DFT results

| compound | space group | system | theory | softest optical mode frequency at q = 0 (negative if unstable) [cm-1] |
|---|---|---|---|---|
| GaBP2 | P-4m2 | +2.4% biaxial strain in the (110) plane | DFT (PBEsol) | 165.0 |